Computed values

## Co2Ir3W(110) (space group C2/m, #12), 7.6 Å slab
hybrid DFT (HSE06) results
vacuum work function: 4.71 eV

## TiZrHf2N2(010) (space group Amm2, #38), 7.5 Å slab
r2SCAN+SOC results
vacuum work function: 3.61 eV

## IrPTe, (100)-oriented film, ~10 Å thick, indexed on the ordered crystal's axes, outermost Te replaced by Se
optB86b-vdW results
vacuum work function: 5.14 eV

## ZnMgSr2, (110)-oriented film, ~8 Å thick
DFT (LDA) results
vacuum work function: 1.84 eV

## Ni4Pt4Fe(110) (space group I4/mmm, #139), 11.1 Å slab
DFT (PBEsol) results
vacuum work function: 5.38 eV

## VYGe(100) (space group P4/nmm, #129), 9.6 Å slab
DFT (r2SCAN) results
remark: doubtful
vacuum work function: 3.57 eV

## La5P4As, (001) film, about 11 Å thick ({110} on the underlying cubic axes)
vdW-DF-cx+U results
vacuum work function: 3.41 eV

## AlAgZr(10-10) (space group P-62m, #189), 11.7 Å slab
r2SCAN+SOC results
vacuum work function: 3.70 eV

## Ga6Te5Se, Sn-for-Ga substitution (site 2 of 6) in a sheet, 1-in-18 replacement
r2SCAN+D3(BJ)-ATM results
remark: doubtful
vacuum work function: 4.17 eV

## InRuZr, (010)-oriented film, film thickness ca. 12 Å, Miller indices {001} referred to the underlying tetragonal lattice
DFT (PBEsol) results
vacuum work function: 3.96 eV

## half-Heusler PbPtHf(110) (space group F-43m, #216), 6.8 Å slab
TASK results
vacuum work function: 3.97 eV

## SnZnRh(110) (space group F-43m, #216), 10.7 Å slab
DFT (r2SCAN) results
vacuum work function: 4.43 eV

## Pd7Pt3(100) (space group C2/m, #12), 13.7 Å slab
hybrid DFT (HSE06) results
vacuum work function: 5.03 eV

## YMn2Si (space group R3m), (11-20) surface, 5.8 Å film
DFT (r2SCAN) results
remark: doubtful
vacuum work function: 3.92 eV

## Zn2CaSr3(110) (space group P4/mmm, #123), 10.9 Å slab
DFT (r2SCAN) results
vacuum work function: 2.72 eV

## Ga5CoIr6(001) (space group Immm, #71), 12.7 Å slab
DFT (r2SCAN) results
remark: doubtful
vacuum work function: 5.09 eV

## AuRu2Sc3(101) (space group P4/mmm, #123), 12.3 Å slab
DFT (LDA) results
vacuum work function: 3.65 eV

## Ba2SrZn, (110) film, about 8 Å thick, with Ca for the outermost Ba
DFT (r2SCAN) results
vacuum work function: 2.70 eV

## ThCr2Si2-type Ru2BaAs2(101), 7.8 Å slab
rev-vdW-DF2 results
vacuum work function: 4.26 eV

## Pt2FeW(110) (space group P4/mmm, #123), 5.8 Å slab
DFT (r2SCAN) results
vacuum work function: 4.85 eV

## AlCoRu(001) (space group Cmcm, #63), 8.5 Å slab
DFT (LDA) results
vacuum work function: 4.90 eV

## VHf2S4Te2, P-for-S substitution (next to 1 Hf and 2 V) in a sheet, 1-in-12 replacement
hybrid DFT (HSE06) results
remark: doubtful: this k-mesh is coarse for a metal
vacuum work function: 6.01 eV

## Au5Pt(010) (space group Cmmm, #65), 11.9 Å slab
DFT (r2SCAN) results
remark: doubtful: the k-mesh, or the interpolation on it, may be too coarse
vacuum work function: 5.23 eV

## In2Sc3Mg(110) (space group P4/mmm, #123), 10.0 Å slab
DFT (PBEsol) results
vacuum work function: 4.08 eV